Relaxed structures from a DFT study of the reaction O-H* + O-Ti(C5H5)(NMe2)2* → (O)2Ti(C5H5)(NMe2)* + HNMe2 (later ligand exchange; following O-H* + TiCp(NMe2)3 → O-Ti(C5H5)(NMe2)2* + HNMe2; the grafted Ti is bonded to one O of the surface) on hydroxylated anatase TiO2(001), with 4.7 terminal OH per nm²

They can include metastable forms and reference structures, such as a clean host or a free molecule. Learned potentials proposed many of the starting structures, and made any amorphous part.

A slab (C7H21NO78Ti37), relaxed in r2SCAN+rVV10 with the first 63 atoms held:
144
Lattice="11.3252 0 0 0 11.3252 0 0 0 30" pbc="T T F"
H 8.209 0.358 6
H 1.219 0.565 6.51
H 5.074 3.08 6.616
O 7.602 0.597 6.709
H 11.316 2.146 6.725
O 0.296 0.587 6.818
O 3.492 0.589 6.821
H 3.692 1.567 6.768
H 7.426 2.144 6.76
O 11.254 3.138 6.788
O 4.137 3.077 6.883
O 7.269 3.125 6.881
O 0.017 5.879 7.621
O 3.733 5.895 7.627
O 7.56 5.909 7.598
O 11.28 9.149 7.622
O 3.805 9.166 7.598
O 7.571 9.197 7.658
Ti 11.31 4.165 8.206
Ti 3.755 10.856 8.22
Ti 7.536 10.867 8.233
Ti 3.772 4.221 8.28
Ti 7.527 4.213 8.252
Ti 11.322 10.812 8.269
Ti -0.001 7.499 8.414
Ti 3.772 7.538 8.405
Ti 7.549 7.511 8.417
O 9.453 11.131 8.65
O 5.666 11.151 8.643
O 1.91 3.917 8.657
O 9.411 4.004 8.693
O 5.644 4.198 8.778
O 5.663 7.532 8.775
O 9.434 7.519 8.785
O 1.884 7.566 8.78
O 1.871 10.9 8.752
O 3.765 3.738 10.233
O 7.541 3.722 10.218
O 11.323 3.737 10.187
O 7.551 11.246 10.197
O 11.315 11.25 10.237
O 3.781 11.277 10.204
O 3.774 7.502 10.328
O 7.546 7.479 10.333
O 11.324 7.494 10.337
Ti 1.874 3.714 10.639
Ti 9.431 3.734 10.633
Ti 5.655 11.305 10.639
Ti 9.438 11.298 10.65
Ti 5.659 3.75 10.664
Ti 1.887 7.501 10.727
Ti 5.658 7.518 10.728
Ti 9.437 7.51 10.728
Ti 1.89 11.271 10.658
O 1.876 1.839 11.058
O 5.665 1.846 11.06
O 9.434 1.844 11.06
O 1.883 5.615 11.093
O 5.657 5.632 11.125
O 9.435 5.617 11.103
O 1.894 9.389 11.119
O 5.66 9.404 11.093
O 9.427 9.398 11.096
O 5.644 11.283 12.6
O 9.433 11.301 12.637
O 1.843 3.715 12.671
O 5.675 3.719 12.7
O 9.451 3.721 12.676
O 1.899 7.504 12.686
O 5.65 7.522 12.684
O 9.423 7.515 12.685
O 1.905 11.294 12.653
Ti 1.909 9.408 13.04
Ti 5.647 9.41 13.035
Ti 9.424 9.417 13.024
Ti 5.655 1.833 13.071
Ti 1.888 1.855 13.106
Ti 9.444 1.87 13.095
Ti 1.888 5.6 13.116
Ti 5.641 5.604 13.131
Ti 9.431 5.604 13.112
O 0.001 9.402 13.404
O 7.539 9.404 13.427
O 3.767 1.843 13.522
O 7.568 1.809 13.513
O 3.758 5.559 13.547
O 11.312 5.626 13.533
O 3.777 9.383 13.455
O 11.315 1.787 13.564
O 7.552 5.602 13.555
O 5.676 1.375 14.946
O 5.661 5.989 15.037
O 1.878 9.467 14.987
O 5.663 9.472 14.998
O 9.438 9.467 14.962
O 1.891 1.702 15.092
O 9.424 1.782 15.133
O 1.842 5.941 15.052
O 9.45 5.908 15.06
Ti 7.544 9.427 15.348
Ti 11.323 9.462 15.304
Ti 3.774 9.411 15.401
Ti 3.8 1.392 15.494
Ti 7.544 1.399 15.463
Ti 0.007 1.474 15.54
Ti 3.763 6.086 15.548
Ti 7.538 6.113 15.506
Ti 11.311 6.149 15.495
O 11.306 7.834 16.103
O 11.303 11.121 16.102
O 3.743 7.827 16.226
O 7.583 7.815 16.153
O 3.731 11.062 16.204
O 7.62 11.077 16.15
O 4.153 2.52 16.826
H 4.042 3.554 16.778
O 3.74 4.945 16.803
O 7.071 2.527 16.855
H 7.373 4.062 16.918
O 7.529 5.049 16.913
H 6.101 2.514 17.01
O 0.091 2.441 17.107
O 11.305 5.207 17.067
H 2.495 4.207 17.854
Ti 0 3.843 18.195
H 8.6 2.673 18.52
H 8.775 5.323 18.749
H 2.413 1.99 18.84
N 2.034 4.064 18.774
H 1.905 6.155 18.991
C 9.294 3.202 19.158
C 9.382 4.614 19.291
C 2.669 2.887 19.401
H 3.755 3 19.387
C 2.367 5.309 19.499
H 3.449 5.452 19.495
C 10.287 2.621 19.978
H 10.5 1.566 20.062
C 10.436 4.901 20.177
H 2.327 2.791 20.429
H 2.004 5.251 20.524
H 10.78 5.887 20.45
C 11.001 3.671 20.596
H 0.5 3.557 21.282

A slab (C7H21NO78Ti37), relaxed in r2SCAN+rVV10 with the first 63 atoms held:
144
Lattice="11.3252 0 0 0 11.3252 0 0 0 30" pbc="T T F"
H 8.209 0.358 6
H 1.219 0.565 6.51
H 5.074 3.08 6.616
O 7.602 0.597 6.709
H 11.316 2.146 6.725
O 0.296 0.587 6.818
O 3.492 0.589 6.821
H 3.692 1.567 6.768
H 7.426 2.144 6.76
O 11.254 3.138 6.788
O 4.137 3.077 6.883
O 7.269 3.125 6.881
O 0.017 5.879 7.621
O 3.733 5.895 7.627
O 7.56 5.909 7.598
O 11.28 9.149 7.622
O 3.805 9.166 7.598
O 7.571 9.197 7.658
Ti 11.31 4.165 8.206
Ti 3.755 10.856 8.22
Ti 7.536 10.867 8.233
Ti 3.772 4.221 8.28
Ti 7.527 4.213 8.252
Ti 11.322 10.812 8.269
Ti -0.001 7.499 8.414
Ti 3.772 7.538 8.405
Ti 7.549 7.511 8.417
O 9.453 11.131 8.65
O 5.666 11.151 8.643
O 1.91 3.917 8.657
O 9.411 4.004 8.693
O 5.644 4.198 8.778
O 5.663 7.532 8.775
O 9.434 7.519 8.785
O 1.884 7.566 8.78
O 1.871 10.9 8.752
O 3.765 3.738 10.233
O 7.541 3.722 10.218
O 11.323 3.737 10.187
O 7.551 11.246 10.197
O 11.315 11.25 10.237
O 3.781 11.277 10.204
O 3.774 7.502 10.328
O 7.546 7.479 10.333
O 11.324 7.494 10.337
Ti 1.874 3.714 10.639
Ti 9.431 3.734 10.633
Ti 5.655 11.305 10.639
Ti 9.438 11.298 10.65
Ti 5.659 3.75 10.664
Ti 1.887 7.501 10.727
Ti 5.658 7.518 10.728
Ti 9.437 7.51 10.728
Ti 1.89 11.271 10.658
O 1.876 1.839 11.058
O 5.665 1.846 11.06
O 9.434 1.844 11.06
O 1.883 5.615 11.093
O 5.657 5.632 11.125
O 9.435 5.617 11.103
O 1.894 9.389 11.119
O 5.66 9.404 11.093
O 9.427 9.398 11.096
O 5.647 11.286 12.601
O 9.434 11.298 12.638
O 1.857 3.72 12.669
O 5.663 3.728 12.703
O 9.451 3.727 12.678
O 1.887 7.498 12.697
O 5.666 7.53 12.673
O 9.438 7.506 12.692
O 1.884 11.293 12.652
Ti 1.886 9.405 13.037
Ti 5.66 9.415 13.027
Ti 9.436 9.416 13.026
Ti 1.855 1.846 13.114
Ti 5.64 1.834 13.075
Ti 9.443 1.866 13.102
Ti 1.874 5.585 13.114
Ti 5.673 5.61 13.106
Ti 9.462 5.599 13.131
O 3.776 9.421 13.432
O 7.544 9.418 13.425
O 11.323 9.41 13.41
O 7.549 1.822 13.506
O 3.754 1.852 13.525
O 3.768 5.622 13.528
O 11.306 1.82 13.56
O 0.009 5.623 13.574
O 7.564 5.612 13.554
O 5.655 1.378 14.95
O 5.658 6.043 14.996
O 1.881 9.429 14.979
O 5.662 9.427 14.99
O 9.438 9.407 14.967
O 1.878 1.65 15.084
O 9.399 1.705 15.104
O 1.914 5.779 15.115
O 9.445 5.813 15.109
Ti 7.549 9.402 15.344
Ti 11.321 9.409 15.33
Ti 7.533 1.372 15.447
Ti 3.772 9.426 15.351
Ti 3.771 1.389 15.486
Ti 3.772 6.11 15.471
Ti 7.549 6.095 15.508
Ti 11.31 1.424 15.582
Ti 0.007 6.057 15.599
O 0.015 7.775 16.121
O 3.734 7.779 16.126
O 7.595 11.044 16.137
O 11.301 11.043 16.132
O 7.585 7.781 16.153
O 3.733 11.042 16.172
O 7.083 2.5 16.847
O 4.082 2.474 16.862
H 3.952 3.463 16.931
H 7.305 4.05 16.929
O 4.152 5.024 16.918
O 7.292 5.05 16.93
H 6.126 2.442 17.041
O 11.299 2.346 17.086
O 0.053 5.166 17.12
H 5.094 5.099 17.158
Ti 0.119 3.737 18.294
H 8.574 2.668 18.49
H 8.833 5.321 18.647
H 1.885 1.525 18.915
N 1.913 3.624 18.903
C 9.259 3.201 19.129
H 2.183 5.694 19.113
H 3.462 2.247 19.223
C 9.395 4.6 19.218
C 2.389 2.355 19.415
H 3.63 4.725 19.386
C 2.546 4.757 19.541
C 10.222 2.614 19.989
H 10.394 1.554 20.114
C 10.441 4.881 20.129
H 10.814 5.864 20.38
H 2.224 2.266 20.5
C 10.94 3.654 20.62
H 2.362 4.768 20.627
H 0.423 3.532 21.324

A slab (C7H21NO78Ti37), relaxed in r2SCAN+rVV10 with the first 63 atoms held:
144
Lattice="11.3252 0 0 0 11.3252 0 0 0 30" pbc="T T F"
H 8.209 0.358 6
H 1.219 0.565 6.51
H 5.074 3.08 6.616
O 7.602 0.597 6.709
H 11.316 2.146 6.725
O 0.296 0.587 6.818
O 3.492 0.589 6.821
H 3.692 1.567 6.768
H 7.426 2.144 6.76
O 11.254 3.138 6.788
O 4.137 3.077 6.883
O 7.269 3.125 6.881
O 0.017 5.879 7.621
O 3.733 5.895 7.627
O 7.56 5.909 7.598
O 11.28 9.149 7.622
O 3.805 9.166 7.598
O 7.571 9.197 7.658
Ti 11.31 4.165 8.206
Ti 3.755 10.856 8.22
Ti 7.536 10.867 8.233
Ti 3.772 4.221 8.28
Ti 7.527 4.213 8.252
Ti 11.322 10.812 8.269
Ti -0.001 7.499 8.414
Ti 3.772 7.538 8.405
Ti 7.549 7.511 8.417
O 9.453 11.131 8.65
O 5.666 11.151 8.643
O 1.91 3.917 8.657
O 9.411 4.004 8.693
O 5.644 4.198 8.778
O 5.663 7.532 8.775
O 9.434 7.519 8.785
O 1.884 7.566 8.78
O 1.871 10.9 8.752
O 3.765 3.738 10.233
O 7.541 3.722 10.218
O 11.323 3.737 10.187
O 7.551 11.246 10.197
O 11.315 11.25 10.237
O 3.781 11.277 10.204
O 3.774 7.502 10.328
O 7.546 7.479 10.333
O 11.324 7.494 10.337
Ti 1.874 3.714 10.639
Ti 9.431 3.734 10.633
Ti 5.655 11.305 10.639
Ti 9.438 11.298 10.65
Ti 5.659 3.75 10.664
Ti 1.887 7.501 10.727
Ti 5.658 7.518 10.728
Ti 9.437 7.51 10.728
Ti 1.89 11.271 10.658
O 1.876 1.839 11.058
O 5.665 1.846 11.06
O 9.434 1.844 11.06
O 1.883 5.615 11.093
O 5.657 5.632 11.125
O 9.435 5.617 11.103
O 1.894 9.389 11.119
O 5.66 9.404 11.093
O 9.427 9.398 11.096
O 5.652 11.287 12.601
O 9.435 11.298 12.638
O 1.861 3.72 12.669
O 5.659 3.729 12.703
O 9.454 3.727 12.678
O 1.884 7.496 12.699
O 5.664 7.531 12.673
O 9.436 7.507 12.69
O 1.885 11.292 12.651
Ti 1.883 9.405 13.037
Ti 5.66 9.415 13.027
Ti 9.433 9.416 13.026
Ti 1.859 1.845 13.113
Ti 5.65 1.834 13.076
Ti 9.447 1.866 13.102
Ti 1.866 5.583 13.117
Ti 5.673 5.611 13.106
Ti 9.455 5.6 13.129
O 3.774 9.422 13.43
O 7.543 9.419 13.426
O 11.321 9.41 13.411
O 3.76 1.847 13.525
O 7.554 1.828 13.508
O 3.761 5.627 13.532
O 7.559 5.61 13.548
O 11.312 1.82 13.557
O 0.008 5.622 13.577
O 5.664 1.383 14.953
O 5.654 6.045 14.994
O 1.88 9.428 14.979
O 5.659 9.427 14.989
O 9.436 9.402 14.968
O 1.884 1.646 15.081
O 9.409 1.698 15.101
O 1.907 5.75 15.135
O 9.436 5.834 15.096
Ti 3.77 9.423 15.347
Ti 7.548 9.406 15.348
Ti 11.319 9.404 15.33
Ti 3.78 1.385 15.479
Ti 7.545 1.378 15.456
Ti 3.769 6.104 15.467
Ti 7.545 6.102 15.509
Ti 11.319 1.418 15.579
Ti 11.319 6.05 15.603
O 0.015 7.769 16.122
O 3.726 7.771 16.118
O 7.597 11.046 16.144
O 11.296 11.037 16.131
O 7.574 7.788 16.159
O 3.735 11.041 16.166
O 7.109 2.506 16.848
O 4.08 2.474 16.86
H 4.021 3.475 16.898
O 4.173 5.018 16.921
O 7.295 5.059 16.926
H 6.152 2.458 17.041
H 7.38 4.064 16.957
O 11.323 2.34 17.083
O 11.276 5.16 17.126
H 5.115 5.107 17.159
Ti 11.19 3.728 18.296
H 2.627 2.406 18.556
H 2.607 5.076 18.586
H 9.301 1.569 18.918
N 9.393 3.666 18.902
H 9.246 5.748 19.107
C 1.994 3.026 19.17
C 1.982 4.434 19.185
H 7.776 2.383 19.266
H 7.738 4.875 19.348
C 8.858 2.428 19.428
C 8.817 4.837 19.529
C 0.982 2.571 20.052
C 0.963 4.854 20.077
H 0.716 1.539 20.227
H 0.68 5.877 20.277
H 9.044 2.33 20.509
C 0.359 3.701 20.626
H 8.981 4.837 20.618
H 10.868 3.686 21.331

A slab (C7H21NO78Ti37), relaxed in r2SCAN+rVV10 with the first 63 atoms held:
144
Lattice="11.3252 0 0 0 11.3252 0 0 0 30" pbc="T T F"
H 8.209 0.358 6
H 1.219 0.565 6.51
H 5.074 3.08 6.616
O 7.602 0.597 6.709
H 11.316 2.146 6.725
O 0.296 0.587 6.818
O 3.492 0.589 6.821
H 3.692 1.567 6.768
H 7.426 2.144 6.76
O 11.254 3.138 6.788
O 4.137 3.077 6.883
O 7.269 3.125 6.881
O 0.017 5.879 7.621
O 3.733 5.895 7.627
O 7.56 5.909 7.598
O 11.28 9.149 7.622
O 3.805 9.166 7.598
O 7.571 9.197 7.658
Ti 11.31 4.165 8.206
Ti 3.755 10.856 8.22
Ti 7.536 10.867 8.233
Ti 3.772 4.221 8.28
Ti 7.527 4.213 8.252
Ti 11.322 10.812 8.269
Ti -0.001 7.499 8.414
Ti 3.772 7.538 8.405
Ti 7.549 7.511 8.417
O 9.453 11.131 8.65
O 5.666 11.151 8.643
O 1.91 3.917 8.657
O 9.411 4.004 8.693
O 5.644 4.198 8.778
O 5.663 7.532 8.775
O 9.434 7.519 8.785
O 1.884 7.566 8.78
O 1.871 10.9 8.752
O 3.765 3.738 10.233
O 7.541 3.722 10.218
O 11.323 3.737 10.187
O 7.551 11.246 10.197
O 11.315 11.25 10.237
O 3.781 11.277 10.204
O 3.774 7.502 10.328
O 7.546 7.479 10.333
O 11.324 7.494 10.337
Ti 1.874 3.714 10.639
Ti 9.431 3.734 10.633
Ti 5.655 11.305 10.639
Ti 9.438 11.298 10.65
Ti 5.659 3.75 10.664
Ti 1.887 7.501 10.727
Ti 5.658 7.518 10.728
Ti 9.437 7.51 10.728
Ti 1.89 11.271 10.658
O 1.876 1.839 11.058
O 5.665 1.846 11.06
O 9.434 1.844 11.06
O 1.883 5.615 11.093
O 5.657 5.632 11.125
O 9.435 5.617 11.103
O 1.894 9.389 11.119
O 5.66 9.404 11.093
O 9.427 9.398 11.096
O 5.646 11.283 12.601
O 9.434 11.301 12.638
O 1.843 3.714 12.672
O 5.677 3.719 12.701
O 9.452 3.721 12.676
O 1.901 7.504 12.687
O 5.65 7.522 12.685
O 9.425 7.514 12.685
O 1.906 11.293 12.653
Ti 1.91 9.407 13.04
Ti 5.648 9.409 13.035
Ti 9.425 9.416 13.024
Ti 5.655 1.833 13.07
Ti 1.889 1.855 13.105
Ti 9.444 1.869 13.094
Ti 1.889 5.6 13.116
Ti 5.643 5.604 13.131
Ti 9.433 5.603 13.112
O 0.002 9.401 13.404
O 7.54 9.402 13.427
O 3.768 1.843 13.522
O 7.569 1.809 13.513
O 3.759 5.559 13.547
O 11.313 5.626 13.533
O 3.778 9.383 13.456
O 11.316 1.786 13.564
O 7.553 5.6 13.555
O 5.677 1.381 14.949
O 5.662 5.99 15.037
O 1.879 9.468 14.988
O 5.664 9.473 14.998
O 9.439 9.468 14.962
O 1.891 1.703 15.092
O 9.425 1.784 15.134
O 1.844 5.943 15.052
O 9.451 5.91 15.06
Ti 7.545 9.428 15.347
Ti -0.001 9.462 15.303
Ti 3.775 9.413 15.402
Ti 3.8 1.394 15.495
Ti 7.545 1.401 15.463
Ti 0.007 1.474 15.538
Ti 3.764 6.088 15.547
Ti 7.54 6.115 15.506
Ti 11.313 6.15 15.495
O 11.307 7.834 16.102
O 7.621 11.079 16.15
O 11.304 11.122 16.101
O 3.744 7.828 16.226
O 7.584 7.816 16.153
O 3.732 11.064 16.204
O 4.148 2.522 16.828
H 4.04 3.556 16.779
O 3.742 4.947 16.804
O 7.074 2.529 16.859
H 7.375 4.064 16.918
O 7.531 5.051 16.913
H 6.105 2.517 17.014
O 0.093 2.441 17.106
O 11.303 5.207 17.067
H 2.495 4.213 17.852
Ti 0.002 3.842 18.193
H 8.61 2.656 18.522
H 2.422 1.999 18.845
N 2.035 4.071 18.773
H 8.77 5.305 18.751
H 1.895 6.162 18.985
C 9.301 3.187 19.16
C 9.381 4.6 19.292
C 2.677 2.899 19.402
H 3.761 3.017 19.385
C 2.364 5.32 19.493
H 3.445 5.468 19.484
C 10.299 2.612 19.979
H 10.517 1.558 20.063
C 10.434 4.892 20.178
H 2.337 2.805 20.432
H 2.005 5.262 20.52
H 10.772 5.881 20.452
C 11.007 3.666 20.597
H 0.506 3.556 21.283

A slab (C7H21NO78Ti37), relaxed in r2SCAN+rVV10 with the first 63 atoms held:
144
Lattice="11.3252 0 0 0 11.3252 0 0 0 30" pbc="T T F"
H 8.209 0.358 6
H 1.219 0.565 6.51
H 5.074 3.08 6.616
O 7.602 0.597 6.709
H 11.316 2.146 6.725
O 0.296 0.587 6.818
O 3.492 0.589 6.821
H 3.692 1.567 6.768
H 7.426 2.144 6.76
O 11.254 3.138 6.788
O 4.137 3.077 6.883
O 7.269 3.125 6.881
O 0.017 5.879 7.621
O 3.733 5.895 7.627
O 7.56 5.909 7.598
O 11.28 9.149 7.622
O 3.805 9.166 7.598
O 7.571 9.197 7.658
Ti 11.31 4.165 8.206
Ti 3.755 10.856 8.22
Ti 7.536 10.867 8.233
Ti 3.772 4.221 8.28
Ti 7.527 4.213 8.252
Ti 11.322 10.812 8.269
Ti -0.001 7.499 8.414
Ti 3.772 7.538 8.405
Ti 7.549 7.511 8.417
O 9.453 11.131 8.65
O 5.666 11.151 8.643
O 1.91 3.917 8.657
O 9.411 4.004 8.693
O 5.644 4.198 8.778
O 5.663 7.532 8.775
O 9.434 7.519 8.785
O 1.884 7.566 8.78
O 1.871 10.9 8.752
O 3.765 3.738 10.233
O 7.541 3.722 10.218
O 11.323 3.737 10.187
O 7.551 11.246 10.197
O 11.315 11.25 10.237
O 3.781 11.277 10.204
O 3.774 7.502 10.328
O 7.546 7.479 10.333
O 11.324 7.494 10.337
Ti 1.874 3.714 10.639
Ti 9.431 3.734 10.633
Ti 5.655 11.305 10.639
Ti 9.438 11.298 10.65
Ti 5.659 3.75 10.664
Ti 1.887 7.501 10.727
Ti 5.658 7.518 10.728
Ti 9.437 7.51 10.728
Ti 1.89 11.271 10.658
O 1.876 1.839 11.058
O 5.665 1.846 11.06
O 9.434 1.844 11.06
O 1.883 5.615 11.093
O 5.657 5.632 11.125
O 9.435 5.617 11.103
O 1.894 9.389 11.119
O 5.66 9.404 11.093
O 9.427 9.398 11.096
O 5.659 11.284 12.595
O 9.421 11.296 12.629
O 1.867 3.726 12.672
O 5.674 3.729 12.694
O 9.429 3.728 12.68
O 1.891 7.513 12.676
O 5.646 7.516 12.704
O 9.448 7.508 12.696
O 1.888 11.295 12.652
Ti 1.885 9.413 13.038
Ti 5.662 9.41 13.027
Ti 9.429 9.413 13.026
Ti 5.659 1.83 13.063
Ti 1.875 1.861 13.097
Ti 9.42 1.86 13.09
Ti 1.886 5.612 13.109
Ti 5.664 5.591 13.144
Ti 9.445 5.595 13.137
O 3.772 9.448 13.432
O 7.545 9.41 13.421
O 11.323 9.442 13.421
O 7.539 1.836 13.497
O 11.309 1.825 13.539
O 3.768 1.856 13.507
O 0.001 5.605 13.557
O 3.778 5.599 13.563
O 7.553 5.639 13.596
O 5.661 1.35 14.942
O 1.889 6.026 15.01
O 1.882 9.375 15
O 9.431 9.435 14.969
O 5.664 9.466 14.979
O 9.387 1.625 15.053
O 1.896 1.665 15.057
O 5.642 5.767 15.136
O 9.471 5.789 15.116
Ti 3.779 9.445 15.343
Ti 7.547 9.401 15.347
Ti 11.313 9.446 15.335
Ti 3.78 1.417 15.456
Ti 7.524 1.363 15.46
Ti 11.307 1.45 15.5
Ti 3.773 6.087 15.542
Ti 7.56 6.044 15.582
Ti 0.011 6.096 15.551
O 3.847 7.782 16.112
O 7.547 7.765 16.131
O 11.259 7.79 16.121
O 0 11.074 16.134
O 7.579 11.032 16.161
O 3.722 11.065 16.158
O 4.127 2.608 16.749
O 7.126 2.539 16.812
O 11.253 2.564 16.856
H 3.799 3.533 16.887
H 6.162 2.605 16.967
H 0.072 3.537 16.952
O 3.387 5.121 17.042
H 7.544 4.085 17.072
O 0.398 5.146 17.057
O 7.605 5.076 17.058
H 1.885 8.295 17.631
Ti 1.901 5.269 18.205
C 1.902 7.665 18.503
H 4.075 7.328 18.822
H 11.068 7.316 18.894
N 1.913 3.594 19.066
C 3.057 7.155 19.136
H 4.009 3.514 19.226
C 0.771 7.149 19.174
H 11.146 3.558 19.304
H 3.189 1.963 19.396
H 0.614 1.994 19.452
C 3.12 3.031 19.633
C 0.715 3.061 19.683
C 1.226 6.326 20.228
C 2.641 6.329 20.204
H 3.132 3.142 20.727
H 0.748 3.18 20.775
H 0.606 5.761 20.908
H 3.287 5.766 20.861
